{"formula": "fluorite CaF2", "case": "Ca-vacancy-assisted migration of Ca-site Ni, path: the lowest for long-range travel, charge -2", "xc": "r²SCAN", "remark": "not checked against measurements", "diffusion barrier [eV]": 1.58}
{"formula": "RuO4 adsorbed on bare CoSi2(111), ending in a Si-Co-Si trilayer", "case": "coverage 0.91 per nm², intact", "xc": "r²SCAN+rVV10", "remark": "partly dissociated, with a bond stretched by over 18%; at best metastable, as a reacted form is lower in r2SCAN+rVV10; a bond of the surface opens", "minimum Ru-Co distance between adsorbate Ru and surface Co [Å]": 2.41, "minimum O-Si distance between adsorbate O and surface Si [Å]": 1.61, "largest change in Ru-O bond length on adsorption [Å]": 0.319}
{"formula": "corundum (Al2O3)", "case": "Ga–vacancy defect pair (GaAl–VAl), charge -1, spin 1, about C1 symmetry, nucleus: Ga with 6 O at 1.81 to 2.19 Å, part of the defect, 6.56 Å from the atom with the most spin", "xc": "HSE06", "remark": "the isotropic part lacks core polarization", "smallest-magnitude principal value of the ⁶⁹Ga hyperfine tensor [MHz]": -1.09, "⁶⁹Ga principal hyperfine coupling constant (second largest in magnitude) [MHz]": -1.47, "⁶⁹Ga principal hyperfine coupling constant (largest in magnitude) [MHz]": -1.59}
{"formula": "Si(111), with one H on each top Si atom", "case": "S atom (in ClOS; bonded to O and Cl) of reacted SOCl2 (split into ClOS (on Si) and Cl (on Si)), coverage 0.87 per nm²", "xc": "HSE06 ΔSCF on r²SCAN+rVV10 geometries", "remark": "not checked against measurements; other products may be lower; less sure, as electrons probably drifted into a level that the hole pulls down", "S 2p3/2 core-level binding energy shift ΔEB referenced to S coordinated by O and 2 Cl in the free SOCl2 molecule [eV]": -5.02}
{"formula": "pristine iridium (111) substrate", "case": "C atom (in C10H9Co2O4; bonded to 2 C and 2 Co) of reacted dicobalt hexacarbonyl tert-butylacetylene (split into C10H9Co2O4 (on Ir), 2 × CO (on Ir) and H (on Ir)), adsorbate coverage of 0.63 per nm²", "xc": "r²SCAN on r²SCAN+rVV10 geometries", "remark": "other products may be lower", "Bader charge on C in the ground state [e]": -0.15, "Bader charge of C with the core hole (hole charge included) [e]": -1.08, "gain in QTAIM electron population of the adsorbate due to the core hole (exaggerates the charge transfer)": 0.93}
{"formula": "otherwise H-terminated C(110) diamond surface", "case": "reaction SiH3* → SiH2* + H* (decomposition of an adsorbed fragment; the group's H moves to a surface C atom that is bonded to its site) at two bonded surface atoms (C-SiH3 and bare C), calculated in a cell of 1.07 square nanometers", "xc": "r²SCAN+rVV10", "remark": "its k-points omit Γ, so the gap may be too wide; the reference surface relaxed to a lower form", "highest occupied level of the slab relative to the vacuum level before the reaction [eV]": -3.91, "vacuum-referenced LUMO level of the slab prior to the reaction [eV]": -1.69}
{"formula": "single F atom inserted into amorphous Ti37Al27C36", "case": "in one cell, at the highest saddle of the easiest endless path, with nearby atoms Al 1.73, Ti 2.01, Al 2.54 Å away, without zero-point energy", "xc": "RPBE on rescaled r²SCAN geometries", "remark": "not checked against measurements; a site's energy may be too low, if the glass itself settled; a cell of the glass isn't fully settled; the settled glass's own saddles weren't calculated, which makes the barrier unsure; a most stable site has a host atom moved to another place, and a lower one may have been missed; for H in metallic glasses such barriers are mostly above the measured ones; a learned potential made the glass", "Ea for diffusion [eV]": 1.59}
{"formula": "monoclinic HfO2(-111) after chlorination, with terminal and bridging Cl densities of 2.3 and 6.9 per nm²", "case": "recoil ejection of HfCl from the surface, HfCl launched outward along the surface normal with 22.82 eV, all its atoms moving at one velocity, 5 Hf-O and 1 Hf-Cl surface bonds, Hf 2.30 Å below the highest atom, 1.31 nm² cell at 0 K, single run", "xc": "r²SCAN molecular dynamics", "ΔPE at 109.73 fs [eV]": 13.87, "ΔPE at 139.9 fs [eV]": 15.90, "ΔPE at 172.9 fs [eV]": 16.13, "ΔPE at 211.9 fs [eV]": 17.23, "ΔPE at 259.9 fs [eV]": 17.53, "ΔPE at 307.9 fs [eV]": 16.32}